Calculated properties

- Rb<sub>2</sub>AgBiCl<sub>6</sub> (rubidium silver bismuth chloride) (I4/m, No. 87), (100) surface, 11.0 Å thick film: HISS calculated minimum direct band gap 3.698 eV
- Sc<sub>3</sub>AsS<sub>2</sub> (Immm, No. 71): r²SCAN+rVV10 electronic DOS in a window of about ±0.4 eV centered on the Fermi energy 0.439 states/eV per atom
- (010)-oriented AuAsTe surface (P-1, No. 2), 10.7 Å thick film: PBEsol work function 4.26 eV
- Hf<sub>3</sub>Ta<sub>2</sub>S<sub>3</sub>Se<sub>7</sub> (P3m1, No. 156), neutral V<sub>S</sub> (site 1 of 3), relative to the pure elements, supercell of 45 atoms: HSE06+D3(BJ) (remark: doubtful: it includes the strain energy of another functional's geometry) energy of formation 3.27 eV